Calculated properties

Formula; Symmetry; System; Theory; Lowest zone-center optical phonon frequency (negative if imaginary) [cm-1]
tetragonal TaVMoRu; P4mm; +1.5% biaxial strain in (100), no Poisson relaxation; DFT-r2SCAN; 119.2